| formula | space group | system | functional | remark | substitution energy [eV] |
|---|---|---|---|---|---|
| kesterite-type copper zinc tin sulphide | - | Hf<sub>Cu</sub> (site 1 of 2), 1 in 8 | PBEsol | - | 0.0 |
| monoclinic Fe<sub>3</sub>Co<sub>2</sub>Pt<sub>3</sub>Ni<sub>4</sub> | Pm, monoclinic | Cu<sub>Ni</sub> (next to 4 Fe, 5 Ni and 3 Pt), 1 in 8 | MACE-MPA-0 (machine-learned potential) | - | 0.2 |
| monoclinic KLa<sub>2</sub>TaO<sub>6</sub> | C2/m, monoclinic | F<sub>O</sub> (site 1 of 4), 1 in 24 | HSE06 | - | 0.3 |
| Ti4ZnInO2 | P-6m2 | Mn substituting for Ti (site 1 of 2), 1 in 16 | PBEsol | - | 2.1 |
| tetragonal Ir<sub>3</sub>ZnGa<sub>2</sub> | P4/mmm, tetragonal | Ni<sub>Zn</sub>, 1 in 4 | r2SCAN | - | 0.9 |
| orthorhombic NaPd<sub>3</sub>Ge<sub>2</sub> | Imma, orthorhombic | Pt<sub>Pd</sub> (site 2 of 2), 1 in 18 | r2SCAN | - | -0.1 |
| α-trizinc divanadate | - | Fe<sub>Zn</sub> (site 1 of 2), 1 in 6 | PBEsol | - | 1.1 |
| tetragonal YSi<sub>3</sub> | I4/mmm, tetragonal | Cd<sub>Y</sub> (site 2 of 2), 1 in 8 | MACE-MPA-0 (machine-learned potential) | - | 3.1 |
| hexagonal molybdenum(IV) telluride | - | K<sub>Mo</sub>, 1 in 8 | LDA | doubtful: it includes the strain energy of another functional's geometry | 3.3 |
| Mg3Au2Zn4 | C2/m | Hg substituting for Zn (next to 2 Au, 6 Mg and 2 Zn), 1 in 16 | MACE-MPA-0 (machine-learned potential) | - | 0.1 |
| orthorhombic ScSCl | Pmmn, orthorhombic | Zr<sub>Sc</sub>, 1 in 8 | MS-B86bl | doubtful: it includes the strain energy of another functional's geometry | 1.7 |
| tetragonal Zr<sub>2</sub>Fe<sub>2</sub>In | P4/mbm, tetragonal | Ta<sub>Zr</sub>, 1 in 12 | r2SCAN+rVV10 | - | 0.8 |
| orthorhombic In<sub>3</sub>AsSSe<sub>2</sub> | Pmn2<sub>1</sub>, orthorhombic | Sb<sub>As</sub>, 1 in 4 | r2SCAN | - | 0.6 |
| monoclinic Ni<sub>3</sub>Ge<sub>2</sub> | P2/c, monoclinic | As<sub>Ge</sub> (6-fold site), 1 in 12 | HSE06 | - | 0.1 |
| rhombohedral In<sub>4</sub>Te<sub>2</sub>SeS | R3m, rhombohedral | I<sub>Te</sub> (site 2 of 2), 1 in 8 | PET-MAD-S 1.6+D3(BJ) (machine-learned potential) | - | 0.1 |
| MnN | I4/mmm | As substituting for Mn, 1 in 16 | MACE-MPA-0 (machine-learned potential) | doubtful | 3.5 |
| monoclinic lanthanum(III) tungstate (La<sub>2</sub>W<sub>3</sub>O<sub>12</sub>) | C2/c, monoclinic | Cu<sub>W</sub> (4-fold site), 1 in 6 | BLYP | doubtful: it includes the strain energy of another functional's geometry | 12.3 |
| orthorhombic Mo3ReS4Se4 | Imm2, #44 | W_Mo (next to 4 S and 2 Se), site fraction 1/6 | rVV10 | - | 0.3 |
| Sr3Au9Ag2 | C2/m | Ni substituting for Au (8-fold site), 1 in 18 | PET-OMat-S (machine-learned potential) | - | 0.7 |
| orthorhombic iron pernitride (FeN<sub>2</sub>) | Pnnm, orthorhombic | Ni<sub>Fe</sub>, 1 in 8 | HSE06 | - | -0.6 |
| Cr3Si-type trimolybdenum silicide | - | Gd<sub>Mo</sub>, 1 in 24 | PET-OMat-S (machine-learned potential) | - | 2.5 |
| LiLa2FeO6 | R-3 | Ru substituting for Fe, 1 in 4 | r2SCAN+rVV10 | not the ground state | 0.9 |
| Y4As3Te | Pmmm | Se substituting for Te, 1 in 4 | HSE06 | - | -1.1 |
| triclinic BiTeO<sub>4</sub> | P1, triclinic | Se<sub>Te</sub> (3-fold site), 1 in 8 | HSE06 | - | 0.9 |
| rhombohedral InAl<sub>4</sub>AsSb<sub>4</sub> | R3m, rhombohedral | Pb<sub>In</sub>, 1 in 4 | BLYP | doubtful: it includes the strain energy of another functional's geometry | 0.9 |
| β-niobium hemicarbide | - | Rh<sub>Nb</sub>, 1 in 18 | optB88-vdW | doubtful: it includes the strain energy of another functional's geometry | 1.0 |
| triclinic LaAu<sub>10</sub>Ag<sub>2</sub> | P-1, triclinic | Cd<sub>Au</sub> (site 5 of 6), 1 in 20 | mBEEF | doubtful: it includes the strain energy of another functional's geometry | -0.3 |
| tetragonal Co<sub>3</sub>Pd | P4/mmm, tetragonal | Ir<sub>Pd</sub>, 1 in 8 | r2SCAN | doubtful: it includes the strain energy of another functional's geometry | 0.2 |
| tetragonal Y<sub>5</sub>NiSe<sub>4</sub> | I4/m, tetragonal | C<sub>Se</sub>, 1 in 12 | PET-OMat-S (machine-learned potential) | - | 3.0 |
| tetragonal Ti<sub>3</sub>Mo<sub>2</sub>Ni | P4/mmm, tetragonal | Hf<sub>Mo</sub>, 1 in 8 | HSE06 | doubtful: it includes the strain energy of another functional's geometry | 0.5 |
| monoclinic Zn<sub>6</sub>S<sub>2</sub>Se<sub>3</sub>Te | Cm, monoclinic | Br<sub>Se</sub> (site 2 of 3), 1 in 9 | PET-OMat-S (machine-learned potential) | - | 0.6 |
| tetragonal TiRh<sub>4</sub>Zn<sub>2</sub>Ge | P4/mmm, tetragonal | Si<sub>Ge</sub>, 1 in 4 | MACE-MPA-0 (machine-learned potential) | - | -0.7 |